Simulation summary

LAK on r2SCAN geometries predicts that a Zn atom (bonded to 5 O; to 4 O without the defect; 2.51 Å from the defect) at interstitial H (charge +1; as a hydroxyl; nearest metals Zn at 2.4 Å, Zn at 2.4 Å, Zn at 2.5 Å, Zn at 2.5 Å and Zn at 2.7 Å) in amorphous oxide of Ga and Zn in the atomic ratio 1:5 (remark: such values missed their lab check; a learned potential made the glass) has an electric quadrupole interaction constant C_Q(⁶⁷Zn) of -20.4 MHz.
r²SCAN gives a Zn atom (bonded to 4 O; 3.23 Å from the defect) at interstitial H (charge -1; as a hydroxyl; nearest metals Zn at 2.4 Å, Zn at 2.9 Å, In at 2.9 Å, Zn at 2.9 Å and In at 3.0 Å) in amorphous oxide of In and Zn in the atomic ratio 1:3 (remark: such values missed their lab check; a learned potential made the glass; it may ionize in a larger cell; metals trap two of the electrons, and in HSE06 such forms are almost never as stable as charge +1; includes a lasting rearrangement of the glass) an electric quadrupole interaction constant C_Q(⁶⁷Zn) of 25.9 MHz and an electric field gradient asymmetry parameter of 0.48.
HSE06 on r2SCAN geometries predicts that a Zn atom (bonded to 4 O; 3.85 Å from the defect) at an O vacancy with one H 2.3 Å away (charge -1; as H on metal; the missing O was bonded to 1 In and 3 Zn; the metals nearest to the vacant site are In at 1.5 Å, Zn at 1.7 Å, Zn at 1.9 Å, Zn at 2.4 Å and Zn at 3.4 Å) in amorphous oxide of In and Zn in the atomic ratio 1:1 (remark: such values missed their lab check; a learned potential made the glass; it may ionize in a larger cell; metals trap two of the electrons, and in HSE06 such forms are almost never as stable as charge +1) has an electric quadrupole interaction constant C_Q(⁶⁷Zn) of -20.3 MHz.
LAK on r2SCAN geometries gives a Zn atom (bonded to 4 O; 3.82 Å from the defect) at an O vacancy (charge +2; the missing O was bonded to 3 In and 1 Zn; nearest metals Zn at 2.1 Å, In at 2.2 Å, In at 2.4 Å, In at 2.6 Å and In at 3.5 Å) in amorphous In-Ga-Zn oxide (In:Ga:Zn = 2:1:3) (remark: such values missed their lab check; a learned potential made the glass; includes a lasting rearrangement of the glass) an electric quadrupole interaction constant C_Q(⁶⁷Zn) of -21.3 MHz.
r²SCAN gives a Zn atom (bonded to 4 O; 3.50 Å from the defect) at an O vacancy (charge +2; the missing O was bonded to 2 In and 2 Zn; nearest metals Zn at 2.3 Å, Zn at 2.4 Å, In at 2.4 Å, In at 2.7 Å and Zn at 2.9 Å) in amorphous oxide of In and Zn in the atomic ratio 1:5 (remark: such values missed their lab check; a learned potential made the glass) an electric quadrupole interaction constant C_Q(⁶⁷Zn) of 21.4 MHz and an electric field gradient asymmetry parameter of 0.58.
r²SCAN gives a Zn atom (bonded to 5 O; 2.60 Å from the defect) at an O vacancy holding two H (charge +2; as one H on metal and a hydroxyl; the missing O was bonded to 1 In and 2 Ga; nearest metals Ga at 1.9 Å, In at 2.1 Å, Ga at 2.5 Å, In at 3.1 Å and Ga at 3.5 Å) in amorphous phase of In-Ga-Zn-O with 2:3:1 cation stoichiometry (remark: such values missed their lab check; a learned potential made the glass) an electric quadrupole interaction constant C_Q(⁶⁷Zn) of -13.9 MHz and an electric field gradient asymmetry parameter of 0.89.
HSE06 on r2SCAN geometries gives a Zn atom (bonded to 4 O; 2.87 Å from the defect) at interstitial H (charge +1; as a hydroxyl; nearest metals In at 2.6 Å, Zn at 2.7 Å, In at 2.8 Å, Zn at 2.9 Å and In at 3.0 Å) in amorphous In-Ga-Zn oxide (In:Ga:Zn = 1:2:1) (remark: such values missed their lab check; a learned potential made the glass; the sign means little, as η is near 1) an electric quadrupole interaction constant C_Q(⁶⁷Zn) of -15.4 MHz.
r²SCAN gives a Zn atom (bonded to 4 O; 3.09 Å from the defect) at an O vacancy (charge +2; the missing O was bonded to 2 Ga and 1 Zn; nearest metals Ga at 2.0 Å, Zn at 2.5 Å, Zn at 3.1 Å, Ga at 3.2 Å and Zn at 3.4 Å) in amorphous phase of In-Ga-Zn-O with 1:3:6 cation stoichiometry (remark: such values missed their lab check; a learned potential made the glass; includes a lasting rearrangement of the glass) an electric quadrupole interaction constant C_Q(⁶⁷Zn) of -15.4 MHz and an electric field gradient asymmetry parameter of 0.41.
HSE06 on r2SCAN geometries predicts that a Zn atom (bonded to 4 O; to 6 O without the defect; 3.34 Å from the defect) at interstitial H (charge -1; as a hydroxyl; nearest metals Zn at 2.3 Å, Zn at 2.4 Å, Ga at 2.6 Å, Zn at 2.9 Å and Ga at 2.9 Å) in amorphous oxide of Ga and Zn in the atomic ratio 1:1 (remark: such values missed their lab check; a learned potential made the glass; metals trap two of the electrons; includes a lasting rearrangement of the glass) has an electric quadrupole interaction constant C_Q(⁶⁷Zn) of -15.0 MHz.
r²SCAN predicts that a Zn atom (bonded to 4 O; 3.49 Å from the defect) at an O vacancy holding one H (charge +1; as H on metal; the missing O was bonded to 1 In, 1 Ga and 1 Zn; nearest metals Ga at 1.7 Å, Zn at 1.8 Å, In at 2.3 Å, Zn at 3.4 Å and In at 3.5 Å) in amorphous phase of In-Ga-Zn-O with 5:1:3 cation stoichiometry (remark: such values missed their lab check; a learned potential made the glass) has an electric quadrupole interaction constant C_Q(⁶⁷Zn) of -22.6 MHz and an electric field gradient asymmetry parameter of 0.80.
HSE06 on r2SCAN geometries gives a Zn atom (bonded to 4 O; 3.96 Å from the defect) at interstitial H (charge +1; as a hydroxyl; nearest metals Zn at 2.5 Å, In at 2.5 Å, In at 2.8 Å, In at 2.9 Å and Ga at 2.9 Å) in amorphous phase of In-Ga-Zn-O with 3:1:2 cation stoichiometry (remark: such values missed their lab check; a learned potential made the glass) an electric quadrupole interaction constant C_Q(⁶⁷Zn) of 16.8 MHz.
r²SCAN predicts that a Zn atom (bonded to 4 O at 1.88 to 2.01 Å) in amorphous oxide of Ga and Zn in the atomic ratio 2:1 (quenched, defect-free, sample ID 7) (remark: such values missed their lab check; a learned potential made the glass) has an electric quadrupole interaction constant C_Q(⁶⁷Zn) of -27.1 MHz and an electric field gradient asymmetry parameter of 0.60.
LAK on r2SCAN geometries gives a Zn atom (bonded to 4 O; 3.75 Å from the defect) at interstitial H (charge -1; as H on metal; nearest metals Zn at 1.8 Å, In at 1.9 Å, In at 2.9 Å, In at 3.3 Å and In at 3.4 Å) in amorphous In-Ga-Zn oxide (In:Ga:Zn = 10:1:1) (remark: such values missed their lab check; a learned potential made the glass; the structure isn't a minimum in HSE06; usually not the lowest form at this charge) an electric quadrupole interaction constant C_Q(⁶⁷Zn) of -20.0 MHz.
LAK on r2SCAN geometries gives a Zn atom (bonded to 4 O; 2.59 Å from the defect) at interstitial H (charge -1; as a hydroxyl; nearest metals Ga at 2.5 Å, Zn at 2.6 Å, Ga at 2.7 Å, Zn at 2.7 Å and Zn at 2.7 Å) in amorphous oxide of Ga and Zn in the atomic ratio 1:2 (remark: such values missed their lab check; a learned potential made the glass; metals trap two of the electrons, and in HSE06 such forms are almost never as stable as charge +1) an electric quadrupole interaction constant C_Q(⁶⁷Zn) of -17.8 MHz.
HSE06 on r2SCAN geometries gives a Zn atom (with a share of the trapped electrons; neighbours O at 2.01, 2.03 and 2.06 Å; nearest metal Zn at 2.40 Å; 1.91 Å from the defect) at an O vacancy holding one H (charge -1; as H on metal; the missing O was bonded to 1 In and 3 Zn; nearest metals Zn at 1.9 Å, Zn at 2.1 Å, In at 2.3 Å, Zn at 2.4 Å and Zn at 2.8 Å) in amorphous oxide of In and Zn in the atomic ratio 1:2 (remark: such values missed their lab check; a learned potential made the glass; it may ionize in a larger cell; metals trap two of the electrons, and in HSE06 such forms are almost never as stable as charge +1) an electric quadrupole interaction constant C_Q(⁶⁷Zn) of 16.0 MHz and an electric field gradient asymmetry parameter of 0.87.
r²SCAN predicts that a Zn atom (bonded to 5 O; to 4 O without the defect; 3.38 Å from the defect) at an O vacancy holding one H (charge -1; as H on metal; the missing O was bonded to 1 In, 2 Ga and 1 Zn; nearest metals Ga at 1.8 Å, Ga at 2.2 Å, In at 2.5 Å, Ga at 3.0 Å and Zn at 3.2 Å) in amorphous phase of In-Ga-Zn-O with 3:2:1 cation stoichiometry (remark: such values missed their lab check; a learned potential made the glass; it may ionize in a larger cell; metals trap two of the electrons, and in HSE06 such forms are almost never as stable as charge +1; includes a lasting rearrangement of the glass; the sign means little, as η is near 1) has an electric quadrupole interaction constant C_Q(⁶⁷Zn) of 20.2 MHz and an electric field gradient asymmetry parameter of 0.98.
HSE06 on r2SCAN geometries predicts that a Zn atom (bonded to 4 O at 1.89 to 2.05 Å) in amorphous In-Ga-Zn oxide (In:Ga:Zn = 2:1:2) (defect-free, quenched sample 6) (remark: such values missed their lab check; a learned potential made the glass) has an electric quadrupole interaction constant C_Q(⁶⁷Zn) of -26.8 MHz.
r²SCAN predicts that a Zn atom (bonded to 5 O; to 4 O without the defect; 3.63 Å from the defect) at an O vacancy with one H 2.5 Å away (charge -1; as H on metal; the missing O was bonded to 2 In and 2 Zn; the metals nearest to the vacant site are In at 1.6 Å, In at 1.9 Å, In at 2.5 Å, Zn at 2.5 Å and Zn at 2.8 Å) in amorphous phase of In-Ga-Zn-O with 5:1:6 cation stoichiometry (remark: such values missed their lab check; a learned potential made the glass; it may ionize in a larger cell; metals trap two of the electrons, and in HSE06 such forms are almost never as stable as charge +1; includes a lasting rearrangement of the glass; the sign means little, as η is near 1) has an electric quadrupole interaction constant C_Q(⁶⁷Zn) of -13.1 MHz and an electric field gradient asymmetry parameter of 0.97.
LAK on r2SCAN geometries gives a Zn atom (bonded to 4 O; 3.37 Å from the defect) at an O vacancy holding one H (charge +1; as H on metal; the missing O was bonded to 2 Ga and 2 Zn; nearest metals Zn at 1.7 Å, Ga at 1.9 Å, Ga at 2.3 Å, Zn at 2.4 Å and Ga at 3.4 Å) in amorphous In-Ga-Zn oxide (In:Ga:Zn = 1:3:2) (remark: such values missed their lab check; a learned potential made the glass; the sign means little, as η is near 1) an electric quadrupole interaction constant C_Q(⁶⁷Zn) of 25.6 MHz.
r²SCAN gives a Zn atom (bonded to 3 O; 3.96 Å from the defect) at interstitial H (charge -1; as a hydroxyl; nearest metals Zn at 2.5 Å, In at 2.6 Å, Zn at 2.9 Å, In at 2.9 Å and Zn at 3.4 Å) in amorphous phase of In-Ga-Zn-O with 1:1:4 cation stoichiometry (remark: such values missed their lab check; a learned potential made the glass; metals trap two of the electrons, and in HSE06 such forms are almost never as stable as charge +1; includes a lasting rearrangement of the glass) an electric quadrupole interaction constant C_Q(⁶⁷Zn) of 60.2 MHz and an electric field gradient asymmetry parameter of 0.43.